Calculated properties

Crystal, Case, Method, Remark, Quadrupole coupling C_Q of ¹⁷O [MHz], Field-gradient asymmetry η
amorphous InGaZnO4, "O atom (bonded to 2 In, 1 Ga and 1 Zn; 3.91 Å from the defect) at interstitial H (charge -1; as a hydroxyl; nearest metals Ga at 2.5 Å, In at 2.6 Å, Zn at 2.8 Å, Zn at 2.9 Å and In at 3.1 Å)", r2SCAN, "such values missed their lab check; a learned potential made the glass; it may ionize in a larger cell; metals trap two of the electrons, and in HSE06 such forms are almost never as stable as charge +1", 2.64, 0.33